crystal  space group  system  method  remark  result
AlBr$_2$I on the Al-terminated (110) surface of Al$_3$Ti  -  -  r²SCAN+rVV10//rev-vdW-DF2  the same calculation in rev-vdW-DF2 missed its lab check  adsorption energy (negative if bound) -2.34 eV; formation energy (against Al(s), HBr(g), HI(g) and H2(g)) -5.37 eV
amorphous gallium-zinc oxide (1:1 Ga:Zn)  -  Ga atom (bonded to 4 O; 3.49 Å from the defect) at interstitial H (charge -1; as H on metal; nearest metals Zn at 1.6 Å, Ga at 2.6 Å, Zn at 2.6 Å, Zn at 3.0 Å and Ga at 3.1 Å)  HSE06 on r²SCAN geometries  such values missed their lab check; a learned potential made the glass; usually not the lowest form at this charge  quadrupole coupling C_Q of ⁷¹Ga -16.9 MHz
the gas-phase dissociative ionization e⁻ + GeH2(iBu) → GeH(iBu) + H⁺ + 2 e⁻  -  -  B2GP-PLYP-D3(BJ)//ωB97X-D3(BJ)  not checked against measurements  thermochemical threshold energy at 0 K 15.92 eV
amorphous Si3N4 with 4.3 NH2 and 4.3 NH per nm²  -  reaction [C2H3O2]* + Mo(CO)6 → [C2H3O2]Mo(CO)5* + CO at a full inhibitor layer of acetic acid (bound by AcOH + NH2* → C2H3O2* + NH3; 4.3 per nm²), less one molecule per cell,, 1.16 nm² cell  r²SCAN+rVV10  one patch of a glass that a learned potential made; the slab has a lower form  reacting Mo-O distance at the transition state 2.67 Å; reacting Mo-C distance at the transition state 2.77 Å
Mo  Im-3m  step along [01-1] (that of faces tilted towards (111)) on the (211) surface, unreconstructed, one layer high, from the vicinal (433) surface with terraces 6.3 Å wide, for the Mo atom with 8 neighbours within 3.25 Å  GGA-PBEsol  -  outward displacement from the bulk site (normal to the vicinal surface) -0.17 Å; mean change in its bond lengths from the bulk -3.2 %; centre of its occupied d states (relative to the Fermi level) -2.20 eV
gas-phase reaction BH2(NHtBu) → BH2(NH2) + Me2C=CH2  -  -  transition-state theory on CCSD(T)//PBE0-D3(BJ)  not checked against measurements  log10 of the high-pressure rate constant in s⁻¹ (200 °C) -23.7; log10 of the high-pressure rate constant in s⁻¹ (300 °C) -16.9; log10 of the high-pressure rate constant in s⁻¹ (400 °C) -12.2
a-InGaZnO$_4$ at a low density of 4.75 g/cm³  -  Zn atom (neighbours O at 1.81, 1.91 and 2.06 Å; nearest metal In at 2.82 Å; 4.38 Å from the defect) at an O vacancy holding one H (charge 0; as H on metal; the missing O was bonded to 2 In, 1 Ga and 1 Zn; nearest metals Zn at 2.0 Å, Ga at 2.2 Å, In at 2.6 Å, In at 2.9 Å and Ga at 3.2 Å)  r2SCAN meta-GGA  not checked against measurements; a learned potential made the glass; the isotropic part lacks core polarization; this form is never the stable one in HSE06  isotropic ⁶⁷Zn hyperfine coupling 14.3 MHz; principal ⁶⁷Zn hyperfine value (smallest in size) 13.7 MHz; principal ⁶⁷Zn hyperfine value (middle in size) 14.1 MHz; principal ⁶⁷Zn hyperfine value (largest in size) 15.1 MHz
the gas-phase reaction LaCp2(NiPr2) → LaCp2 + NiPr2  -  -  ωB97M-V//PBE0-D3(BJ)  not checked against measurements  bond dissociation enthalpy at 298 K 363.0 kJ/mol; Gibbs energy of reaction at 298 K and 1 bar 306 kJ/mol; Gibbs energy of reaction at 500 K and 1 bar 265 kJ/mol; Gibbs energy of reaction at 700 K and 1 bar 224 kJ/mol
B4 ZnO  -  Zn$_{i}$–N$_{O}$ complex, q = +1  r2SCAN meta-GGA  -  Bader charge of Zn (one atom 1.0 Å from the defect's centre) 1.16 e; Bader charge of Zn (one atom 1.9 Å from the defect's centre) 1.15 e; Bader charge of Zn (one atom 2.0 Å from the defect's centre) 1.20 e; Bader charge of O (mean over 3 atoms 2.5 Å from the defect's centre) -1.28 e; Bader charge of Zn (one atom 2.6 Å from the defect's centre) 1.23 e; Bader charge of O (one atom 2.8 Å from the defect's centre) -1.27 e
the aqueous cleavage of the Si-C bond of Si(OH)3-C≡CH (a cluster model of a low-k film, as made or after a plasma) by acid hydrolysis with H3O⁺  -  3 further explicit waters, etchant at 1 mol/L, associative path  ωB97M-V/SMD//B3LYP-D4  this method missed its lab check; probably too high, as the hydronium must stay beside the bond  Gibbs energy barrier at 25 °C (largest rise from the reactants or any minimum reached first) 149.5 kJ/mol; log10 of the Eyring rate per bond in s⁻¹ (25 °C, 1 mol/L of etchant) -13.4; log10 of the second-order Eyring rate constant per bond in L mol⁻¹ s⁻¹ (25 °C, dilute limit) -13.4
wurtzite AlN  -  N$_{i}$ defect, lowest formation energy configuration for each q  r2SCAN meta-GGA  not checked against measurements  lowest principal value of the elastic dipole (positive if it expands the crystal) (charge 0) 11.3 eV; middle principal value of the elastic dipole (positive if it expands the crystal) (charge 0) 11.8 eV; highest principal value of the elastic dipole (positive if it expands the crystal) (charge 0) 20.6 eV
clean p(2×2)-reconstructed Si(100) surface with asymmetric (buckled) dimers after uptake of 10.2 Br atoms/nm²  -  cell area 1.18 nm²  HSE06//r²SCAN+rVV10  a rebuilt layer, which a real surface needn't reach; r2SCAN+rVV10 missed its lab check on level shifts  highest occupied level of the slab (relative to vacuum) -6.47 eV; lowest unoccupied level of the slab (relative to vacuum) -4.45 eV